First-principles data

## amorphous ternary oxide containing indium and zinc in a mole ratio of 1 to 3, O atom (neighbours Zn at 1.99 Å (which has 4 O), Zn at 2.00 Å (4 O), Zn at 2.06 Å (4 O), In at 2.20 Å (4 O); 2.74 Å from the defect) at an O vacancy (charge +2; the missing O was bonded to 1 In and 3 Zn; nearest metals Zn at 2.3 Å, Zn at 2.3 Å, Zn at 2.5 Å, In at 2.5 Å and Zn at 3.1 Å)
HSE06 on r2SCAN geometries results
remark: such values missed their lab check; a learned potential made the glass; includes a lasting rearrangement of the glass
C_Q (e²qQ/h) of ¹⁷O: 4.20 MHz
asymmetry parameter of the nuclear quadrupole interaction: 0.42